First-principles data

## K₃Sn₃Sb₂As (space group Cmc2₁)
r2SCAN+rVV10 results
magnetic moment per atom: 0.00 μB per atom

## LiNbRhIn (space group F-43m)
DFT (r2SCAN) results
enthalpy of formation: -0.45 eV per atom

## PdNb₂Se₆ (space group C2/m)
r2SCAN+rVV10 results
largest intraband plasma frequency: 2.91 eV
ω_p,max/ω_p,mid: 2.5

## NaGaO₂ (space group I-42d)
DFT (r2SCAN) results
effective hole mass m_h* along the direction of largest mass: 2.811 m_e
splitting between the top two valence bands at the VBM: 0.24 eV

## LiPaP2 (space group I41/amd)
r2SCAN+rVV10 results
mass per unit volume: 5.57 g/cm³
ΔE vs. competing phases: 100 meV/atom
atomization energy per atom: 4.89 eV per atom

## alpha-Tl2TeO3 (space group Pban)
r2SCAN+rVV10 results
mass per unit volume: 8.28 g/cm³
ΔE vs. competing phases: -15 meV/atom
atomization energy per atom: 3.65 eV per atom

## LiNi₂CrO₄ (space group Fmmm)
r2SCAN+U results
magnetic moment per atom: 0.00 μB per atom

## ScAsTe (space group P4/nmm)
r2SCAN+rVV10 results
enthalpy of formation: -1.12 eV per atom